{"compound": "gaseous LaCl3(PMe3)⁻", "system": "doublet, anion of: trichloro(trimethylphosphine)lanthanum", "method": "ωB97X-D3(BJ)", "central atom–ligand distance d(La–Cl) [Å]": 2.711, "La–P distance [Å]": 3.013, "smallest ∠(Cl–La–Cl) [degrees]": 113, "maximum Cl-La-Cl angle [degrees]": 118, "smallest Cl–La–P bond angle [degrees]": 74, "max. bond angle Cl-La-P [degrees]": 162}